BaRhAg$_2$In$_4$(11-20) [#166], 11.5 Å thick
functional: r2SCAN
mean nearest-neighbour distance: 2.864 Å
film thickness t from the outermost nuclear positions: 10.04 Å
shortest interatomic distance: 2.673 Å

MnFe$_6$Al$_5$(010) [#65], 18.0 Å thick
functional: PBEsol
mean nearest-neighbour distance: 2.420 Å
film thickness t from the outermost nuclear positions: 16.43 Å
shortest interatomic distance: 2.374 Å

YZrAs [P4/nmm], (100) surface, 6.1 Å film
functional: r2SCAN
mean nearest-neighbour distance: 2.915 Å
film thickness t from the outermost nuclear positions: 4.338 Å
shortest interatomic distance: 2.858 Å

MgNi$_2$In, (10-10) slab, ca. 11 Å thick, in the ordered crystal's own setting, outermost In sites occupied by Ga
functional: PBEsol
mean nearest-neighbour distance: 2.448 Å
thickness between the outermost atoms: 9.425 Å
minimum distance d$_{min}$ from a substitution site to any atom in the rest of the slab: 2.409 Å

L12 AgCu3 [Pm-3m], (111) surface, 6.4 Å film
functional: r2SCAN
mean nearest-neighbour distance: 2.572 Å
film thickness t from the outermost nuclear positions: 4.468 Å
shortest interatomic distance: 2.547 Å

CoNi [Pnma], (100) surface, 8.5 Å film
functional: r2SCAN
mean nearest-neighbour distance: 2.402 Å
film thickness t from the outermost nuclear positions: 6.811 Å
shortest interatomic distance: 2.380 Å

BaPdCuSi(11-20) [#160], 8.4 Å thick
functional: r2SCAN
mean nearest-neighbour distance: 2.589 Å
film thickness t from the outermost nuclear positions: 7.334 Å
shortest interatomic distance: 2.351 Å

Ti7Nb3 [C2/m], (100) surface, 13.0 Å film
functional: PBEsol
mean nearest-neighbour distance: 2.641 Å
film thickness t from the outermost nuclear positions: 11.28 Å
shortest interatomic distance: 2.530 Å

TiV$_2$C$_2$, (11-20) slab, ca. 7 Å thick, in the ordered crystal's own setting, outermost Ti sites occupied by Cr
functional: PBEsol
mean nearest-neighbour distance: 1.956 Å
thickness between the outermost atoms: 5.904 Å
minimum distance d$_{min}$ from a substitution site to any atom in the rest of the slab: 1.924 Å

VFeGa, (110) slab, thickness of about 10 Å, with substitution of the outermost Ga by Zn
functional: PBEsol
mean nearest-neighbour distance: 2.334 Å
thickness between the outermost atoms: 8.566 Å
minimum distance d$_{min}$ from a substitution site to any atom in the rest of the slab: 2.572 Å

PdNi$_3$(11-20) [#166], 5.1 Å thick
functional: PBEsol
mean nearest-neighbour distance: 2.395 Å
film thickness t from the outermost nuclear positions: 4.165 Å
shortest interatomic distance: 2.340 Å

Au$_2$Cu(001) [#139], 17.2 Å thick
functional: r2SCAN
mean nearest-neighbour distance: 2.679 Å
film thickness t from the outermost nuclear positions: 15.12 Å
shortest interatomic distance: 2.662 Å

Cs$_2$HgF$_6$(110) [#225], 12.8 Å thick
functional: r2SCAN
mean nearest-neighbour distance: 2.300 Å
film thickness t from the outermost nuclear positions: 12.38 Å
shortest interatomic distance: 1.951 Å

BeHgS$_2$(100) [#33], 9.6 Å thick
functional: HSE06
mean nearest-neighbour distance: 2.158 Å
film thickness t from the outermost nuclear positions: 8.078 Å
shortest interatomic distance: 1.986 Å

Hf$_4$AuGeN$_2$(11-20) [#187], 6.4 Å thick
functional: r2SCAN
mean nearest-neighbour distance: 2.268 Å
film thickness t from the outermost nuclear positions: 5.345 Å
shortest interatomic distance: 2.054 Å

Ba$_2$PtNi(11-20) [#160], 6.5 Å thick
functional: PBEsol
mean nearest-neighbour distance: 2.759 Å
film thickness t from the outermost nuclear positions: 4.479 Å
shortest interatomic distance: 2.386 Å

NbW2Mo4 [Fmmm], (100) surface, 4.7 Å film
functional: r2SCAN
mean nearest-neighbour distance: 2.530 Å
film thickness t from the outermost nuclear positions: 3.105 Å
shortest interatomic distance: 2.472 Å

Hf$_8$Sn(100) [#139], 14.2 Å thick
functional: PBEsol
mean nearest-neighbour distance: 3.034 Å
film thickness t from the outermost nuclear positions: 12.38 Å
shortest interatomic distance: 2.961 Å

MnFe3PtNi3 [Imm2], (010) surface, 9.0 Å film
functional: r2SCAN
mean nearest-neighbour distance: 2.469 Å
film thickness t from the outermost nuclear positions: 7.994 Å
shortest interatomic distance: 2.371 Å

HfZr$_2$TiN$_4$(11-20) [#156], 6.2 Å thick
functional: r2SCAN
mean nearest-neighbour distance: 2.083 Å
film thickness t from the outermost nuclear positions: 4.657 Å
shortest interatomic distance: 1.950 Å

Ti$_2$Rh$_4$Ni$_2$B(101) [#139], 4.4 Å thick
functional: r2SCAN
mean nearest-neighbour distance: 2.103 Å
film thickness t from the outermost nuclear positions: 2.285 Å
shortest interatomic distance: 1.916 Å

α″-Fe$_8$N(101), 8.3 Å thick
functional: PBEsol
mean nearest-neighbour distance: 1.992 Å
film thickness t from the outermost nuclear positions: 6.715 Å
shortest interatomic distance: 1.801 Å

Ru3Pt2Ni [P3m1], (11-20) surface, 4.1 Å film
functional: PBEsol
mean nearest-neighbour distance: 2.436 Å
film thickness t from the outermost nuclear positions: 2.689 Å
shortest interatomic distance: 2.281 Å

Ba$_2$Sr$_2$Zn(101) [#139], 12.1 Å thick
functional: r2SCAN
mean nearest-neighbour distance: 3.538 Å
film thickness t from the outermost nuclear positions: 11.86 Å
shortest interatomic distance: 3.240 Å

BaCuSnSb(100) [#63], 11.8 Å thick
functional: r2SCAN
mean nearest-neighbour distance: 2.854 Å
film thickness t from the outermost nuclear positions: 10.11 Å
shortest interatomic distance: 2.590 Å

LaNi$_4$Si$_2$(101) [#140], 12.8 Å thick
functional: r2SCAN
mean nearest-neighbour distance: 2.387 Å
film thickness t from the outermost nuclear positions: 12.05 Å
shortest interatomic distance: 2.278 Å

InSnBi(100) [#107], 3.6 Å thick
functional: r2SCAN
mean nearest-neighbour distance: 3.091 Å
film thickness t from the outermost nuclear positions: 2.530 Å
shortest interatomic distance: 3.061 Å

RhPt$_3$(100) [#139], 5.8 Å thick
functional: r2SCAN
mean nearest-neighbour distance: 2.705 Å
film thickness t from the outermost nuclear positions: 3.804 Å
shortest interatomic distance: 2.695 Å

InGaPSb(11-20) [#156], 8.4 Å thick
functional: r2SCAN
mean nearest-neighbour distance: 2.493 Å
film thickness t from the outermost nuclear positions: 7.602 Å
shortest interatomic distance: 2.345 Å

Rh$_2$Co$_4$Pt(11-20) [#160], 3.9 Å thick
functional: PBEsol
mean nearest-neighbour distance: 2.372 Å
film thickness t from the outermost nuclear positions: 2.740 Å
shortest interatomic distance: 2.204 Å

MgRuGa2 [P21/c], (010) surface, 11.1 Å film
functional: r2SCAN
mean nearest-neighbour distance: 2.539 Å
film thickness t from the outermost nuclear positions: 10.88 Å
shortest interatomic distance: 2.404 Å

MgCdS2 [Cm], (010) surface, 8.1 Å film
functional: HSE06
mean nearest-neighbour distance: 2.420 Å
film thickness t from the outermost nuclear positions: 6.484 Å
shortest interatomic distance: 2.364 Å